First-principles data

MgH2Se2O8 in P21/c, at 300 K | r²SCAN | 50% quantile of the κ<sub>L</sub>-weighted phonon frequency distribution 52 cm^-1
K2B12H12 in Fm-3, at 600 K | r²SCAN | 50% quantile of the κ<sub>L</sub>-weighted phonon frequency distribution 45 cm^-1
Ba2MgB6O12 in R-3, at 600 K | r²SCAN | 90% quantile of the κ<sub>L</sub>-weighted phonon frequency distribution 179 cm^-1
monoclinic K<sub>2</sub>Zn<sub>2</sub>Si<sub>8</sub>O<sub>19</sub> in #5, at T = 300 K | r²SCAN | 50% quantile of the κ<sub>L</sub>-weighted phonon frequency distribution 77 cm^-1
LaP5O14 in P21/c, at 300 K | r²SCAN | 50% quantile of the κ<sub>L</sub>-weighted phonon frequency distribution 60 cm^-1
monoclinic BaAu<sub>2</sub>(SO<sub>4</sub>)<sub>4</sub> in #12, at T = 300 K | r²SCAN | 90% quantile of the κ<sub>L</sub>-weighted phonon frequency distribution 331 cm^-1
monoclinic LiLa(CN<sub>2</sub>)<sub>2</sub> in #11, at T = 300 K | r²SCAN | 50% quantile of the κ<sub>L</sub>-weighted phonon frequency distribution 58 cm^-1 | 90% quantile of the κ<sub>L</sub>-weighted phonon frequency distribution 190 cm^-1
monoclinic CsErP<sub>2</sub>O<sub>7</sub> in #14, at T = 300 K | r²SCAN | 90% quantile of the κ<sub>L</sub>-weighted phonon frequency distribution 253 cm^-1